Formula; System; Method; Mean Bader charge of Pr [e]; Mean Bader charge of Zr [e]; Mean Bader charge of O [e]
ZrO₂ with the monoclinic P21/c structure, Pr acceptors on 18.8% of the cation sublattice, O-site vacancies (4.69%) providing charge compensation; zero pressure, one Zr₂₆Pr₆O₆₁ SQS; r2SCAN+rVV10; 2.21; 2.66; -1.35